DFT results

rocksalt-structured Al<sub>0.75</sub>Sc<sub>0.25</sub>N with 8.33% of its cation sites taken by Mg and 8.33% by Zr (relaxed lattice parameters and positions (zero stress), one Al<sub>28</sub>Sc<sub>12</sub>Zr<sub>4</sub>Mg<sub>4</sub>N<sub>48</sub> SQS, no configurational averaging) was studied in r2SCAN+rVV10, where its effective coordination of Zr atoms equals 5.9, its mean bond length at Zr sites equals 2.168 Å, its effective coordination of N atoms equals 5.7 and its mean bond length at N sites equals 2.110 Å.
perovskite-type BaZrO<sub>3</sub> co-doped on the Zr sublattice with 1 Sc and 1 Ta per 8 formula units (lowest-energy configuration found, relaxed to zero stress, space group P4/mmm) was studied in r2SCAN+rVV10 (remark: not checked against measurements; its symmetry isn't settled), where its Zr-site ECoN equals 6, its largest deviation of Zr from its ideal lattice site equals 0.00 Å, its average distance from Ta to its bonded neighbors equals 2.004 Å, its minimum Ta bond distance d<sub>min</sub> equals 1.985 Å, its Ta-site ECoN equals 6 and its largest deviation of Ta from its ideal lattice site equals 0.00 Å.